Computed values

formula	symmetry	case	experimental value	method	result
BaCO$_{3}$	R32	-	BaCO3 (witherite, Pnma): formation enthalpy -1219 kJ/mol (298 K)	r2SCAN	formation energy -2.38 eV/atom
Ir2BeGe2	P-3m1	element: Ge	-	PBEsol, harmonic	lowest optical phonon at Γ (negative if imaginary) by PBEsol 100 cm⁻¹; highest phonon at Γ without the LO shift by PBEsol 434 cm⁻¹; lowest phonon among the waves that double the cell (negative if imaginary) by PBEsol 54 cm⁻¹; most imaginary phonon (negative, or 0 if there is none) by PBEsol 0 cm⁻¹; top of the phonon spectrum by PBEsol 434 cm⁻¹; mean phonon frequency by PBEsol 182 cm⁻¹
LiAl3	I4/mmm	-	-	r2SCAN	width of the hyperbolic range of photon energy 0.00 eV; chroma C* 3; lightness L* 91; redness a* -2; yellowness b* -2; least plasma energy over polarisations 7.17 eV
Ca2Os2I	P63/mmc	-	-	r2SCAN+rVV10	difference between the highest and the lowest plasma frequency 2.59 eV
In$_{5}$IrTh	P4/mmm	-	-	linear response in PBEsol	electron-phonon coupling λ 0.38
Li5AgAs2	R-3m	-	-	HSE06	theoretical band gap 0.67 eV
BeCsBr$_{3}$	R3m	-	-	r2SCAN	net magnetic moment 0.00 μB/atom
AlLaPbS$_{4}$	P2$_{1}$	-	-	r2SCAN	volume 25.4 Å³/atom
PdK$_{2}$S$_{2}$	Immm	-	-	r2SCAN+rVV10	static dielectric constant 8.4
LuNa$_{2}$O$_{2}$	R-3m	-	-	r2SCAN+rVV10, for the best-conducting or the mean polarisation	photon energy at which transitions between bands give an ε2 of 1 for the best-conducting or the mean polarisation 5.49 eV; energy of the lowest plasmon for the best-conducting or the mean polarisation 2.26 eV
Ru$_{3}$Sc$_{2}$Si	P6$_{3}$/mmc	-	-	r2SCAN	density 7.36 g/cm³; cohesive energy 5.89 eV/atom; states at Fermi level 0.654 per eV per atom
Li5P	R3m	-	-	r2SCAN	volume 17.5 Å³/atom